Simulation summary

| compound | system | theory | remark | result |
|---|---|---|---|---|
| a shorted capacitor of monoclinic (P21/c) ZrO2 (001) between Si-ended CoSi2(001) electrodes | 8 cation planes thick, clamped to the polar phase's lattice, twofold axis a along the polar phase's long axis, fluorite-type CoSi2 strained to fit the film, abrupt single-domain model | TASK on r2SCAN+rVV10 geometries | the same calculation in HSE06 missed its lab check | two-interface average electron barrier Φe 1.04 eV; ΦBp (mean of top and bottom interfaces) 3.98 eV |
| ferroelectric t-BaTiO3(001) (P4mm) between (001)-oriented rhodium plates with no voltage across them | ferroelectric thickness 16 cation layers, lower face TiO2, upper face BaO, fcc rhodium contacts strained to match it, ideally abrupt interfaces, one domain, P toward the top contact after switching on its own from the opposite direction | HSE06 band edges on the r2SCAN+rVV10 line-up | this method missed its lab check | electron Schottky barrier height with polarization pointing away from the interface 0.87 eV; n-type Schottky barrier with polarisation pointing towards the interface 1.19 eV; Schottky barrier for holes ΦBp (P away from the contact) 2.47 eV; hole injection barrier at the electrode to which the polarization points 2.15 eV |
| a shorted capacitor of tetragonal (P4mm) BaTiO3 (001) between RuO2-ended SrRuO3(001) electrodes | 17 cation planes thick, ending in BaO, cubic perovskite SrRuO3 strained to fit the film, abrupt single-domain model, with Ca in place of all the outermost cations at its top interface, polarized away from the top interface | r2SCAN+rVV10 | the same calculation in HSE06 missed its lab check; sensitive to spin; a band edge is near the Fermi level in r2SCAN+rVV10, so carriers may spill into the film | electron Schottky barrier height with polarization pointing away from the interface 1.06 eV; n-type Schottky barrier with polarisation pointing towards the interface 0.30 eV; Schottky barrier for holes ΦBp (P away from the contact) 1.14 eV; hole injection barrier at the electrode to which the polarization points 1.91 eV |
| wurtzite-phase Al0.86Sc0.14N (0001) layer between two grounded Ru (0001) contacts | single-domain film 8 cation planes thick, atomically sharp interfaces, less abundant cation ordered in zigzag chains, hexagonal close-packed ruthenium strained to match the film | LDA on r2SCAN+rVV10 geometries | the same calculation in HSE06 missed its lab check | electron Schottky barrier height with polarization pointing away from the interface 1.56 eV; n-type Schottky barrier with polarisation pointing towards the interface 1.85 eV; Schottky barrier for holes ΦBp (P away from the contact) 1.78 eV; hole injection barrier at the electrode to which the polarization points 1.48 eV |
| wurtzite AlN(0001) film sandwiched between C-terminated TaC(111) electrodes under short-circuit conditions | single-domain film of 8 cation layers, sharp interfaces, rocksalt TaC electrodes strained to the film lattice | HSE06 band edges on the r2SCAN+rVV10 line-up | this method missed its lab check | electron Schottky barrier height with polarization pointing away from the interface 1.75 eV; n-type Schottky barrier with polarisation pointing towards the interface 3.43 eV; Schottky barrier for holes ΦBp (P away from the contact) 3.96 eV; hole injection barrier at the electrode to which the polarization points 2.28 eV |
| w-Al0.67Sc0.33N(0001) capacitor (Pt(001) electrodes, shorted, V = 0) | thickness 8 cation planes, cation-ordered alloy (zigzag chains of the less abundant cation), fcc-Pt strained in plane to the ferroelectric, atomically sharp interfaces, monodomain | LDA on r2SCAN+rVV10 geometries | the same calculation in HSE06 missed its lab check; the electrode is strained by up to 5.8% | electron Schottky barrier height with polarization pointing away from the interface 1.48 eV; n-type Schottky barrier with polarisation pointing towards the interface 1.66 eV; Schottky barrier for holes ΦBp (P away from the contact) 1.17 eV; hole injection barrier at the electrode to which the polarization points 1.00 eV |
| short-circuited Mo(110)/Hf0.5Zr0.5O2(001)/Mo(110) capacitor with a polar Pca2_1 film | 8 cation planes thick, ordered alloy, bcc Mo strained to fit the film, abrupt single-domain model, polarization counted from cubic fluorite, with 1/2 O added and 1/2 H added for each outermost cation at its top interface, polarized toward the top interface | PBEsol on r2SCAN+rVV10 geometries | the same calculation in HSE06 missed its lab check | electron Schottky barrier height with polarization pointing away from the interface 1.36 eV; n-type Schottky barrier with polarisation pointing towards the interface 1.27 eV; Schottky barrier for holes ΦBp (P away from the contact) 2.68 eV; hole injection barrier at the electrode to which the polarization points 2.77 eV |
| short-circuited CoSi2(001)/HfO2(001)/CoSi2(001) capacitor with a ferroelectric Pca2_1 film and Si-terminated electrodes | single-domain film of 8 cation layers, abrupt interfaces, fluorite CoSi2 coherently strained to the film, cubic fluorite as the polarization reference | RPBE on r2SCAN+rVV10 geometries | the same calculation in HSE06 missed its lab check; the electrode is strained by up to 5.6% | electron Schottky barrier height with polarization pointing away from the interface 1.75 eV; n-type Schottky barrier with polarisation pointing towards the interface 1.66 eV; Schottky barrier for holes ΦBp (P away from the contact) 2.78 eV; hole injection barrier at the electrode to which the polarization points 2.88 eV |
| a shorted capacitor of tetragonal (P4mm) BaTiO3 (001) between Ir-ended IrAl(001) electrodes | 16 cation planes thick, ending in TiO2 below and BaO above, CsCl-type IrAl strained to fit the film, abrupt single-domain model, polarized toward the top interface | LDA on r2SCAN+rVV10 geometries | the same calculation in HSE06 missed its lab check; the electrode is strained by up to 6.2%; a band edge may be pinned at the Fermi level | electron Schottky barrier height with polarization pointing away from the interface 0.21 eV; n-type Schottky barrier with polarisation pointing towards the interface 0.53 eV; Schottky barrier for holes ΦBp (P away from the contact) 1.57 eV; hole injection barrier at the electrode to which the polarization points 1.25 eV |
| SrVO3(001)/Pca2_1-ZrO2(001)/SrVO3(001) heterostructure in short circuit with VO2 electrode termination at both interfaces | 8 cation planes thick, cubic perovskite SrVO3 strained to fit the film, abrupt single-domain model, polarization counted from cubic fluorite | LDA on r2SCAN+rVV10 geometries | the same calculation in HSE06 missed its lab check; the electrode is strained by up to 6.3%; an electrode reconstructed; sensitive to spin | electron Schottky barrier height with polarization pointing away from the interface 1.04 eV; n-type Schottky barrier with polarisation pointing towards the interface 2.11 eV; Schottky barrier for holes ΦBp (P away from the contact) 2.78 eV; hole injection barrier at the electrode to which the polarization points 1.71 eV |
| a shorted capacitor of tetragonal (P4mm) PbTiO3 (001) between RuO2-ended SrRuO3(001) electrodes | 17 cation planes thick, ending in PbO, cubic perovskite SrRuO3 strained to fit the film, abrupt single-domain model | RPBE on r2SCAN+rVV10 geometries | the same calculation in HSE06 missed its lab check; a band edge is near the Fermi level in r2SCAN+rVV10, so carriers may spill into the film | electron Schottky barrier height with polarization pointing away from the interface 1.12 eV; n-type Schottky barrier with polarisation pointing towards the interface -0.10 eV; Schottky barrier for holes ΦBp (P away from the contact) 0.61 eV; hole injection barrier at the electrode to which the polarization points 1.82 eV |
| wurtzite ZnO(0001) film sandwiched between N-terminated TaN(111) electrodes under short-circuit conditions | single-domain film of 8 cation layers, sharp interfaces, rocksalt TaN electrodes strained to the film lattice | PBEsol on r2SCAN+rVV10 geometries | the same calculation in HSE06 missed its lab check; an electrode reconstructed; sensitive to the k-mesh; carriers spilled into the film in r2SCAN+rVV10, so barriers and fields reflect a pinned band edge, not the interface | electron Schottky barrier height with polarization pointing away from the interface -0.97 eV; n-type Schottky barrier with polarisation pointing towards the interface -0.39 eV; Schottky barrier for holes ΦBp (P away from the contact) 1.68 eV; hole injection barrier at the electrode to which the polarization points 1.10 eV |